First-principles data

Ta2NbN3 (P-62m), -1.5% biaxial strain in the (0001) plane, other dimensions held by GGA-PBE -> average DOS within approximately ±0.4 eV of the Fermi level 0.072 states/eV per atom, strain energy E<sub>s</sub> 13.65 meV per atom, average of the two in-plane principal stresses (tension taken as positive) -13.17 GPa
orthorhombic La<sub>3</sub>FeAl<sub>2</sub>O<sub>9</sub> (Cmmm, No. 65), +1.5% biaxial strain in the (001) plane by LDA -> average DOS within approximately ±0.4 eV of the Fermi level 0.160 states/eV per atom, spin polarisation in the vicinity of the Fermi level -55.34 %, highest spin moment of any atom 3.507 μB
orthorhombic WV<sub>3</sub>O<sub>8</sub> (Cmmm, No. 65) by GGA-PBE -> average DOS within approximately ±0.4 eV of the Fermi level 0.467 states/eV per atom, spin polarisation in the vicinity of the Fermi level 76.10 %, highest spin moment of any atom 1.247 μB
cubic V<sub>2</sub>AlO<sub>4</sub> (Fd-3m, No. 227) by MS2 -> average DOS within approximately ±0.4 eV of the Fermi level 0.592 states/eV per atom
orthorhombic ZrNbSi<sub>2</sub> (Pmc2<sub>1</sub>, No. 26) by GGA-PBE -> average DOS within approximately ±0.4 eV of the Fermi level 0.470 states/eV per atom
monoclinic GeSi<sub>3</sub>C<sub>3</sub>Sn (Pm, No. 6) by GGA-PBE -> average DOS within approximately ±0.4 eV of the Fermi level 0.119 states/eV per atom
trigonal VSn<sub>4</sub>S<sub>9</sub>Se (P3m1, No. 156), -1.2% biaxial strain in the (0001) plane by LDA -> average DOS within approximately ±0.4 eV of the Fermi level 0.190 states/eV per atom, spin polarisation in the vicinity of the Fermi level 63.50 %, highest spin moment of any atom 1.063 μB
tetragonal PbSiGe<sub>2</sub> (P-4m2, No. 115), P-4m2 order by GGA-PBE -> average DOS within approximately ±0.4 eV of the Fermi level 0.141 states/eV per atom